Simulation summary

a substrate-free Hf0.5Zr0.5O2 film 6 cation layers thick, cut parallel to the (110) plane of the tetragonal P42/nmc crystal (alternating Hf/Zr planes, coverage of 1 O_ads (peroxo) per 26 Å² per side, indexed to a 3.6 × 3.6 × 5.2 Å cell) was studied in PBEsol on r2SCAN+rVV10 geometries (remark: not checked against measurements; it may have no barrier to the lower form; only metastable), where its surface energy (mean of both faces, relative to the crystal and free O2 at 0 K) equals 1.7 J m-2, its E_form from bulk monoclinic P21/c and free molecular O2 at 0 K equals 569.9 meV per cation, its energy to add oxygen from O2 to the adsorbate-free film as peroxide, per added atom (negative if downhill) equals -0.269 eV and its magnitude of the vacuum-level step across the film equals 0.07 eV. Within LDA on r2SCAN+rVV10 geometries, a vacuum-separated ZrO2 (110) slab containing 8 cation layers and constructed from the monoclinic structure (space group P21/c) (with 3 adsorbed H2O per face in a 39 Å² surface unit cell) (remark: the same calculation in r2SCAN+rVV10 missed its lab check) is found to have a surface energy (mean of both faces, relative to the crystal and free H2O at 0 K) of -0.6 J m-2 and an E_ads per H2O on the clean slab (negative if exothermic) of -1.754 eV. a slab model of the orthorhombic Pca21 HfO2 (010) surface (free-standing, 6 cation layers) (bulk P along [001], H2O surface density of 4 per 26 Å² on each of the two faces) was studied in LDA on r2SCAN+rVV10 geometries (remark: the same calculation in r2SCAN+rVV10 missed its lab check), where its surface energy (mean of both faces, relative to the crystal and free H2O at 0 K) equals -1.9 J m-2 and its E_ads per H2O on the clean slab (negative if exothermic) equals -1.638 eV.